Computed values

Crystal & Symmetry & System & Method & Remark & Result \\
\hline
BaPtNi & Imma, orthorhombic & - & HSE06 & - & volume 19.5 Å³/atom \\
AlPOS3 & P1 & - & PBEsol & - & volume 20.5 Å³/atom \\
PtSnS & Pca2$_{1}$, orthorhombic & - & r2SCAN & doubtful & mean high-frequency relative permittivity 16.94; directionally averaged long-wavelength refractive index 4.115 \\
Al4Te3SeAt4 & P1 & at 0.5 GPa & r2SCAN+D3(BJ) & - & volume 35.5 Å³/atom \\